Task: estimate the HSE06+BSE result for sodium hydroselenide in Cc.
Answer: median energy of the optical transitions 5.798 eV

Task: estimate the GGA-PBEsol result for BaGeAs2O8 in C2/m (biaxially strained by -1.6% in the (001) plane).
Answer: median energy of the optical transitions 9.589 eV, energy relative to the unstrained cell 4.465 meV/atom and mean in-plane stress, positive in tension -2.948 GPa

Task: estimate the r²SCAN result for Ga2SeSTe in Cc.
Answer: median energy of the optical transitions 5.383 eV

Q: What does MN15-L give for the lithium silver chloride LiAg2Cl3 in Fmmm?
A: The median energy of the optical transitions is 9.206 eV.

Q: What does r²SCAN give for BiCs4AsO5 in Cm?
A: The median energy of the optical transitions is 8.320 eV.

Task: estimate the HSE06+BSE result for 2H β-CuCNS.
Answer: median energy of the optical transitions 5.391 eV

Q: What does rVV10 give for CI4 in I-42m?
A: The median energy of the optical transitions is 4.150 eV.

Q: What does mTASK give for zinc-blende magnesium selenide (biaxially strained by -1.5% in the (001) plane)?
A: The median energy of the optical transitions is 9.378 eV.